Simulation summary

| compound | space group | system | method | remark | result |
|---|---|---|---|---|---|
| cubic TiIrPdCu (110) | F-43m | 6.4 Å film | DFT-PBEsol | - | specific surface energy 2.14 J m-2 |
| GaBAl6N4As4 | P1 | - | DFT-PBEsol | - | E_f -0.55 eV atom⁻¹ |
| triclinic Ag2HgGeTe3S | P1 | - | DFT-r2SCAN | - | conduction-band effective mass 0.06 m₀ |
| Ti4Nb2Mo | - | (001)-oriented film, about 12 Å thick ({11-20} on the underlying hexagonal axes) | DFT (LDA) | - | N(E) within ~0.2 eV of E_F 1.451 states/eV per atom |
| monoclinic Co7Ga3 (110) | C2/m | 7.6 Å film | optPBE-vdW | doubtful: it includes the strain energy of another functional's geometry | specific surface energy 2.06 J m-2 |
| monoclinic Hf3Pt2Se10 | C2/m | nanosheet, 2 layers | HSE06+D3 | - | calculated minimum direct band gap 1.365 eV |
| Ba4Au3 | C2/m | - | DFT-r2SCAN | - | N(E) within ~0.4 eV of E_F 0.696 states/eV per atom; Voigt–Reuss–Hill shear modulus 8.70 GPa; aggregate Young's modulus Y (VRH) 22.93 GPa; Voigt-Reuss-Hill Poisson ratio ν_VRH 0.318; isotropic aggregate V_P 2.259 km s⁻¹; transverse elastic wave velocity in the polycrystal 1.167 km s⁻¹ |
| cubic manganese aluminum (MnAl) | Pm-3m | (110) face, 6.2 Å film | DFT-r2SCAN | - | mean NN distance 2.621 Å; slab thickness between the outermost nuclei 4.499 Å; minimum interatomic distance 2.621 Å |
| Mn2Fe4MgZnN2 | I4/mmm | - | optB86b-vdW+SOC | - | net magnetization 1.29 μ_B/atom |
| tetragonal AgZnGa | I4mm | point defect In(Zn), 1 in 9 | DFT-r2SCAN | - | lattice parameter along the a axis 3.544 Å; unit cell dimension c 8.034 Å; average nearest-neighbor distance at the 10-coordinate dopant site 2.880 Å; volumetric strain based on volume per atom 2.820 % |
| Ta2Nb4C3 | Cm | W substituting for Nb (site 4 of 4), 1 in 12 | DFT-PBEsol | - | substitutional energy 0.48 eV |
| AuSn5Sb4 | I4/mmm | (100) surface, 8.5 Å film | SG4 | doubtful: it includes the strain energy of another functional's geometry | specific surface energy 0.48 J m-2 |
| tetragonal In2AsSb (100) | P4/nmm | 11.3 Å film | DFT-r2SCAN | - | N(E) within ~0.2 eV of E_F 0.401 states/eV per atom |
| MnRh | Pm-3m | Au substituting for Rh, 1 in 16 | DFT (LDA) | - | N(E) within ~0.4 eV of E_F 0.877 states/eV per atom; spin polarization ratio near the Fermi energy 43.10 %; total spin moment m_s of the cell 65 Bohr magnetons; highest spin moment of any atom 3.323 Bohr magnetons |
| EuPdGe3 | I4mm | (100) surface, 8.9 Å film | DFT-HSE06 | - | work function 4.23 eV |
| MgCdZnTe3 | Imm2 | (010) surface, 8.9 Å film | DFT-r2SCAN | - | ionization energy 5.69 eV |
| rhombohedral Ba6Ni5O15 | R32 | point defect Y(Ba) (8-fold site), 1 in 6 | PBEsol+U | - | total spin moment m_s of the cell 5 Bohr magnetons; highest spin moment of any atom 1.945 Bohr magnetons |
| zinc-blende gallium phosphide | F-43m | point defect Pt(Ga), 1 in 27 | DFT-r2SCAN | doubtful: the moment doesn't fit the electron count, so bands are partly filled on this k-mesh | total spin moment m_s of the cell 1.25 Bohr magnetons; highest spin moment of any atom 0.283 Bohr magnetons |
| alpha-strontium uranate | - | point defect Cl(O) (10-fold site), 1 in 16 | DFT-PBEsol | - | lattice parameter along the a axis 4.057 Å; unit cell dimension c 18.18 Å; average nearest-neighbor distance at the 10-coordinate dopant site 2.699 Å; volumetric strain based on volume per atom 6.974 % |
| monoclinic Y4Os2Ni2SiGe7 | Cm | - | HSEsol | - | N(E) within ~0.4 eV of E_F 0.384 states/eV per atom |
| rhombohedral PtAuAg2 (11-20) | R-3m | 5.6 Å film | DFT-r2SCAN | - | mean NN distance 2.724 Å; slab thickness between the outermost nuclei 4.305 Å; minimum interatomic distance 2.624 Å |
| AuBiOSe | Cmme | - | DFT-r2SCAN | - | calculated bandgap energy 0.00 eV |
| tetragonal LaMoO4 | I41/amd | - | DFT-HSE06 | doubtful: it includes the strain energy of another functional's geometry | E_f -2.67 eV atom⁻¹ |
| D03 Cu3Al | - | vanadium atom occupying an Al lattice site, 1 in 8 | DFT-PBEsol | doubtful | total spin moment m_s of the cell 2.842 Bohr magnetons |
| tetragonal Hf4TiN5 (100) | I4/m | 10.6 Å film | MS1 | - | work function 2.26 eV |
| monoclinic Co8Si3Ge | Pm | - | DFT-PBEsol | - | cell volume per atom 10.5 A^3/atom |
| InSbSSe2 | - | point defect V(Se)^0 (next to 3 Sb) in a sheet, 35-atom cell | r²SCAN+D3(BJ) | doubtful | conduction band minimum below the vacuum level 4.40 eV |
| rhombohedral AlB3N4 (11-20) | R3m | 4.0 Å film | DFT-r2SCAN | - | specific surface energy 1.99 J m-2 |
| VPd3Cu2 | P4/mmm | - | PET-MAD-S 1.6 (machine-learned potential) | - | E_f -0.19 eV atom⁻¹ |
| LaPt4CuGa2 | R-3m | Si substituting for Ga, 1 in 8 | DFT (LDA) | doubtful: it includes the strain energy of another functional's geometry | substitutional energy -0.29 eV |
| monoclinic B4P2AsSb (010) | Cm | 8.4 Å film | DFT-r2SCAN | - | specific surface energy 1.50 J m-2 |
| orthorhombic CoNi5 (010) | Cmmm | 10.4 Å film | r²SCAN+rVV10 | - | work function 4.87 eV |